| formula | space group | case | functional | remark | result |
|---|---|---|---|---|---|
| sodium iron arsenide | P4/nmm | uniaxially strained by +1% along [001] | DFT-PBE | doubtful | density of states within about 0.2 eV of the Fermi level 0.510 states/eV per atom; energy relative to the unstrained cell 0.165 meV/atom; uniaxial stress, positive in tension 0.409 GPa |
| Ni3Co3FeMn | P-4m2 | - | DFT-r2SCAN | - | density of states within about 0.2 eV of the Fermi level 0.609 states/eV per atom; largest spin moment on one atom 3.607 μB |
| RbW2O6 | Fm-3m | - | DFT-PBE | - | density of states within about 0.2 eV of the Fermi level 0.151 states/eV per atom |
| TaVSe4 | P-6m2 | under biaxial strain of -1.6% in the (0001) plane | PBE+rVV10L | - | density of states within about 0.2 eV of the Fermi level 0.641 states/eV per atom; spin polarisation near the Fermi level -19.25 %; largest spin moment on one atom 0.812 μB |
| ordered Ta1.5Nb1.5Pb | R32 | - | DFT-PBEsol | - | density of states within about 0.2 eV of the Fermi level 1.141 states/eV per atom |
| Ga4O | P-43m | - | DFT (LDA) | - | density of states within about 0.2 eV of the Fermi level 0.544 states/eV per atom |
| ordered Hf0.5Zr0.25Ti0.25N | Cmmm | - | PW91 | - | density of states within about 0.2 eV of the Fermi level 0.354 states/eV per atom |
| zinc-blende NbN | F-43m | - | DFT-PBEsol | - | density of states within about 0.2 eV of the Fermi level 0.657 states/eV per atom; mean Fermi velocity 3.890 10⁵ m/s; energy relative to the rocksalt structure 332.9 meV/atom |
| B2 cobalt aluminide | - | - | DFT-r2SCAN | - | density of states within about 0.2 eV of the Fermi level 0.389 states/eV per atom; mean Fermi velocity 3.104 10⁵ m/s |
| 1T-titanium diselenide | - | under biaxial strain of +0.75% in the (0001) plane | PBE+D3(BJ) | - | density of states within about 0.2 eV of the Fermi level 0.308 states/eV per atom; mean Fermi velocity 4.023 10⁵ m/s; energy relative to the unstrained cell 0.734 meV/atom; mean in-plane stress, positive in tension 0.985 GPa |
| ordered PtGe0.5Si0.5 | Pmc2_1 | +1.12% shear, axes [001] and [100] | RPBE | - | density of states within about 0.2 eV of the Fermi level 0.231 states/eV per atom |
| BiSbO4 | P-4m2 | - | TPSS | - | density of states within about 0.2 eV of the Fermi level 0.231 states/eV per atom |
| Hg2H | P-3m1 | constrained to the Ag2H lattice | DFT-r2SCAN | - | density of states within about 0.2 eV of the Fermi level 0.293 states/eV per atom; mean Fermi velocity 11.71 10⁵ m/s |
| PtCo2Si6 | P-3m1 | - | DFT-r2SCAN | - | density of states within about 0.2 eV of the Fermi level 0.241 states/eV per atom |
| Zn4Ni3Cu | I4/mmm | under biaxial strain of +0.8% in the (001) plane | DFT-PBEsol | - | density of states within about 0.2 eV of the Fermi level 0.400 states/eV per atom; energy relative to the unstrained cell 0.510 meV/atom; mean in-plane stress, positive in tension 0.800 GPa |
| AuCs2AsBr6 | Fm-3m | constrained to the Cs2AuAsCl6 lattice | DFT-PBE | - | density of states within about 0.2 eV of the Fermi level 0.109 states/eV per atom |